DFT results

r2SCAN meta-GGA gives triclinic Al6N2P2SbAs (#1) a density of states within about 0.4 eV of the Fermi level of 0.048 states/eV per atom, a highest zone-centre vibration of the computed cell of 672.8 cm⁻¹ and an energy of mixing from Al3NPSb and Al3NPAs in the Cm structure of 10.60 meV/atom.
r²SCAN+rVV10 gives rhombohedral niobium(IV) selenide (#166) a density of states within about 0.4 eV of the Fermi level of 0.529 states/eV per atom.
DFT (PBEsol) gives monoclinic CuNiO2 (#12) a density of states within about 0.4 eV of the Fermi level of 0.397 states/eV per atom, a spin polarisation near the Fermi level of 50.20 % and a largest spin moment on one atom of 1.099 μB.
DFT-LDA predicts that PtZr3SSe7 (P3m1) has a density of states within about 0.4 eV of the Fermi level of 0.204 states/eV per atom.
BLYP gives orthorhombic Ir6Zn3ZrAl2 (#71) (+1.5% equibiaxial strain in (100), other strain components zero) a density of states within about 0.4 eV of the Fermi level of 0.251 states/eV per atom.
PBEsol+D3(BJ) gives B8 aluminium arsenide (remark: doubtful) a density of states within about 0.4 eV of the Fermi level of 0.264 states/eV per atom.
DFT (PBEsol) gives monoclinic Nb3Mo2WB6 (#5) a density of states within about 0.4 eV of the Fermi level of 0.358 states/eV per atom, a shear modulus (Hill average) of 204.2 GPa, a Young's modulus (Hill average) of 501.6 GPa, a Poisson's ratio (Hill average) of 0.228, a longitudinal speed of sound in a polycrystal of 7.883 km/s and a transverse speed of sound in a polycrystal of 4.679 km/s.
BEEF-vdW gives tetragonal V4NiZn (#123) a density of states within about 0.4 eV of the Fermi level of 0.994 states/eV per atom.
DFT-LDA gives monoclinic MgMoSe4 (#15) (+3% equibiaxial strain in (010), other strain components zero) a density of states within about 0.4 eV of the Fermi level of 0.318 states/eV per atom, an energy relative to the unstrained cell of 11.58 meV/atom and a mean in-plane stress, positive in tension of 2.540 GPa.
r2SCAN meta-GGA gives tetragonal CaAg2Se4 (#88) (remark: doubtful: the average over energy may be far from the value at the Fermi level itself, and can even change the other way) a density of states within about 0.4 eV of the Fermi level of 0.286 states/eV per atom.
HISS predicts that TiMo2Al9 (Fmmm) has a density of states within about 0.4 eV of the Fermi level of 0.227 states/eV per atom, a shear modulus (Hill average) of 113.3 GPa, a Young's modulus (Hill average) of 270.1 GPa, a Poisson's ratio (Hill average) of 0.192, a longitudinal speed of sound in a polycrystal of 8.128 km/s and a transverse speed of sound in a polycrystal of 5.019 km/s.
r2SCAN meta-GGA predicts that rhombohedral Nb3V3Ir2 (#155) has a density of states within about 0.4 eV of the Fermi level of 0.768 states/eV per atom, a highest zone-centre vibration of the computed cell of 327.2 cm⁻¹ and an energy of mixing from Nb3Ir and V3Ir in the Pm-3n structure of 48.35 meV/atom.
WC predicts that FeSnSi (I4/mmm) has a density of states within about 0.4 eV of the Fermi level of 0.603 states/eV per atom, a spin polarisation near the Fermi level of 24.07 % and a largest spin moment on one atom of 0.358 μB.
HISS+SOC gives CaAg5 (F-43m) a density of states within about 0.4 eV of the Fermi level of 0.332 states/eV per atom.
r2SCAN meta-GGA predicts that CoCN2 (P63/mmc) (remark: doubtful: a missing or small moment may come from starting with too little spin, or none) has a density of states within about 0.4 eV of the Fermi level of 0.355 states/eV per atom.
sX-LDA predicts that cubic AuPdSb (#198) (remark: doubtful) has a density of states within about 0.4 eV of the Fermi level of 0.377 states/eV per atom.
HSEsol predicts that tetragonal Ca5Mg (#123) has a density of states within about 0.4 eV of the Fermi level of 0.817 states/eV per atom.
r²SCAN+SOC gives monoclinic MgCd2Ge3As6 (#5) a density of states within about 0.4 eV of the Fermi level of 0.160 states/eV per atom.
DFT (PBEsol) predicts that tetragonal La4SnS3 (#139) has a density of states within about 0.4 eV of the Fermi level of 0.462 states/eV per atom, a shear modulus (Hill average) of 39.00 GPa, a Young's modulus (Hill average) of 99.42 GPa, an elastic constant C11 of 174.5 GPa, an elastic constant C12 of 20.11 GPa and an elastic constant C13 of 20.25 GPa.
HSE06 hybrid DFT predicts that orthorhombic PdAuIn2 (#71) has a density of states within about 0.4 eV of the Fermi level of 0.210 states/eV per atom.
DFT-LDA predicts that tetragonal Ba2Sr2Mg4Si3Ge (#107) has a density of states within about 0.4 eV of the Fermi level of 0.158 states/eV per atom.
DFT (PBEsol) gives orthorhombic La2Ni2O3N (#69) a density of states within about 0.4 eV of the Fermi level of 0.538 states/eV per atom, a spin polarisation near the Fermi level of -8.11 %, a shear modulus (Hill average) of 84.27 GPa, a Young's modulus (Hill average) of 217.0 GPa, a highest zone-centre vibration of the computed cell of 673.5 cm⁻¹ and a largest spin moment on one atom of 0.176 μB.
HSE06 hybrid DFT predicts that tetragonal Y3PdLiAg (#139) has a density of states within about 0.4 eV of the Fermi level of 0.619 states/eV per atom, a highest zone-centre vibration of the computed cell of 330.4 cm⁻¹ and an energy of mixing from Y3PdAg2 and Y3PdLi2 in the P4/mmm structure of -19.34 meV/atom.
vdW-DF3-opt2 gives hexagonal Re9CN2 (#189) a density of states within about 0.4 eV of the Fermi level of 0.446 states/eV per atom and an energy of mixing from Re3N and Re3C in the P-6m2 structure of -4.619 meV/atom.
r2SCAN meta-GGA predicts that monoclinic Sr4CdAg3In4 (#6) has a density of states within about 0.4 eV of the Fermi level of 0.468 states/eV per atom, a highest zone-centre vibration of the computed cell of 147.9 cm⁻¹ and an energy of mixing from SrAgIn and SrCdIn in the Imm2 structure of -4.363 meV/atom.
r2SCAN meta-GGA gives monoclinic Sc6Ni2RuIr3 (#12) a density of states within about 0.4 eV of the Fermi level of 0.412 states/eV per atom, a highest zone-centre vibration of the computed cell of 292.5 cm⁻¹ and an energy of mixing from Sc2RuIr and Sc2NiIr in the P4/mmm structure of -13.64 meV/atom.
DFT-LDA gives Ba2Ga3Si (P6/mmm) (-3% biaxial strain in the (11-20) plane, other dimensions held) a density of states within about 0.4 eV of the Fermi level of 0.489 states/eV per atom.
HSE06 hybrid DFT predicts that tetragonal TaIn2 (#123) has a density of states within about 0.4 eV of the Fermi level of 0.335 states/eV per atom and a highest zone-centre vibration of the computed cell of 182.7 cm⁻¹.
rSCAN gives trigonal Sr3TiAl2O9 (#164) (-0.5% equibiaxial strain in (0001)) a density of states within about 0.4 eV of the Fermi level of 0.537 states/eV per atom.
DFT (PBEsol) gives monoclinic WTi2O6 (#5) a density of states within about 0.4 eV of the Fermi level of 0.509 states/eV per atom, a spin polarisation near the Fermi level of 8.81 %, a shear modulus (Hill average) of 9.01 GPa, a Young's modulus (Hill average) of 25.93 GPa, a largest spin moment on one atom of 0.306 μB and a Poisson's ratio (Hill average) of 0.439.
r²SCAN+D4 predicts that tetragonal Ba2CaGaO (#123) has a density of states within about 0.4 eV of the Fermi level of 0.466 states/eV per atom.
r2SCAN meta-GGA predicts that monoclinic LaMoO4 (#15) has a density of states within about 0.4 eV of the Fermi level of 0.206 states/eV per atom, a spin polarisation near the Fermi level of 97.06 %, a shear modulus (Hill average) of 52.40 GPa, a Young's modulus (Hill average) of 138.1 GPa, a largest spin moment on one atom of 0.542 μB and a Poisson's ratio (Hill average) of 0.318.